Calculated properties

1. monoclinic HfO2 in P21/c, P on O's site, on the O site with 3 Hf neighbours at a mean 2.08 Å, net spin 0 μB at charge +7 and 1 μB at charge +6: HSE06 hybrid DFT (remark: it has rearranged away from the named sites; one charge is never the lowest (negative U); an unsure charge correction; such values missed their lab check) energy released on relaxing charge state +7 from the equilibrium geometry of charge state +6 to its own 2.39 eV, Huang–Rhys factor in charge state +7, starting from the geometry of charge state +6 65, energy of the effective phonon mode at charge +7, 1D configuration coordinate for the +7/+6 transition 34 meV, energy released on relaxing charge state +6 from the equilibrium geometry of charge state +7 to its own 1.52 eV, Huang–Rhys factor in charge state +6, starting from the geometry of charge state +7 35, energy of the effective phonon mode at charge +6, 1D configuration coordinate for the +7/+6 transition 39 meV
2. α-GaN, antimony-on-nitrogen substitution, N↑ − N↓ equivalent to 2 μB at q = +2 and 1 μB at q = +1: HSE06 hybrid DFT (remark: the spin is unsure; such values missed their lab check) energy released on relaxing charge state +2 from the equilibrium geometry of charge state +1 to its own 0.46 eV, Huang–Rhys factor in charge state +2, starting from the geometry of charge state +1 13, energy of the effective phonon mode at charge +2, 1D configuration coordinate for the +2/+1 transition 28 meV, energy released on relaxing charge state +1 from the equilibrium geometry of charge state +2 to its own 0.52 eV, Huang–Rhys factor in charge state +1, starting from the geometry of charge state +2 14, energy of the effective phonon mode at charge +1, 1D configuration coordinate for the +2/+1 transition 31 meV